{"formula": "(211)-oriented OsTcHf₂ surface", "sg": "Fm3̄m", "xc": "r2SCAN meta-GGA", "surface energy σ [J m⁻²]": 2.9}
{"formula": "TiVI6", "sg": "P-31m", "case": "(21-30) surface", "xc": "r2SCAN meta-GGA", "surface energy σ [J m⁻²]": 0.0}